DFT results

RPBE run on Cl at the asymmetric 52.2° grain boundary (3 -4 0)/(2 -11 10) (Σ75) in bcc W, lowest arrangement found, 2.66 solute atoms per nm² (remark: not checked against measurements; the solute changed the boundary's structure) finished: segregation energy from its most stable site in bulk W, mean per solute atom (negative if bound) = -3.50 eV